Computed values

formula, space group, theory, remark, result
trigonal Ge2 Na1, No. 164, GGA-PBE, -, DOS within ~0.2 eV of E_F 0.471 states/eV per atom; ⟨v_F⟩ 4.961 10⁵ m/s; Voigt–Reuss–Hill shear modulus 15.22 GPa; VRH Young's modulus 39.17 GPa; c11 85.82 GPa; c12 24.80 GPa
orthorhombic Pb1 Pt3 S4, No. 47, r²SCAN, doubtful: it includes the strain energy of another functional's geometry, formation energy -0.4 eV per atom